Simulation summary

With MACE-MPA-0 (machine-learned potential), we obtain for Sn7SSe4Te2 (space group R-3m) an elastic stiffness coefficient c44 of 33.38 GPa, a Poisson's ratio ν_H in the Hill approximation of 0.305, a longitudinal wave speed c_L in a polycrystal of 3.492 km/s, a polycrystalline shear wave velocity of 1.849 km/s and an elastic-constant Debye temperature T_D of 201.1 K.
Calculations on Fe₂Ni (space group #71) with r2SCAN meta-GGA (remark: doubtful: it relaxed to a cell whose proportions differ from the given one's by over 8%) yield a calculated bandgap energy of 0.00 eV.
Calculations on VPtSe₂Te₂ (space group #164) (on the lattice of TaPtSe2Te2) with vdW-DF-cx yield an electronic DOS in a window of about ±0.2 eV centered on the Fermi energy of 0.503 states/eV per atom, a DOS spin polarization near E_F of 54.53 % and a highest spin moment of any atom of 1.216 μB.
With PET-MAD-S 1.6 (machine-learned potential), we obtain for Mo₂Al₃ (space group #139) (-2.4% biaxial strain in the (001) plane) an energy difference ΔE with respect to the unstrained lattice of 14.36 meV atom⁻¹ and an average in-plane stress (tensile positive) of -5.870 GPa.